[HSE06+D3] orthorhombic HfSe3 (Cmcm, #63), +1% biaxial (010) strain at constant perpendicular cell length: calculated band gap = 1.00 eV; vs experimental value: unstrained HfSe3 (ZrSe3 type, P21/m): optical gap 1.02 eV (diffuse reflectance spectroscopy)
[DFT (r2SCAN)] triclinic ordered MgAs0.5P3.5 (P1, #1): calculated band gap = 0.67 eV
[hybrid DFT (HSE06)] monoclinic La2Co2PbGe3Si2 (C2, #5): calculated band gap = 0.00 eV
[CAM-B3LYP] trigonal Ho2CN2O2 (P-3m1, #164): calculated band gap = 7.97 eV
[HSE06+D3] C10H18 (P21/c), at 1 GPa: calculated band gap = 7.65 eV
[DD-RSH-CAM] monoclinic Tl4HClBr2 (P2/m, #10), with the lattice vectors of Cs4HClBr2: calculated band gap = 3.28 eV
[TM] β-Mn-type Mo3Al2C, +3% biaxial (110) strain at constant perpendicular cell length: calculated band gap = 0.00 eV; vs experimental value: unstrained Mo3Al2C (β-Mn type, P4332): band gap 0 eV (a metal, no gap)
[hybrid DFT (HSE06)] orthorhombic PbSnSSe (Pmm2, #25): calculated band gap = 0.92 eV